Computed values

formula; space group; system; theory; remark; mean threshold displacement energy (for any lasting damage, over 6 random directions) [eV]; lowest threshold displacement energy (for any lasting damage, of 10 directions tried) [eV]; mean threshold displacement energy (for a Frenkel pair, not necessarily of the struck atom, over 6 random directions) [eV]; lowest threshold displacement energy (for a Frenkel pair, not necessarily of the struck atom, of 10 directions tried) [eV]
gallium(III) arsenide (GaAs); No. 216; As primary knock-on atom (PKA), bonded to 4 Ga, 144-atom cell at 0 K; r2SCAN molecular dynamics; not checked against measurements; 17.3; 10.4; 17.9; 10.4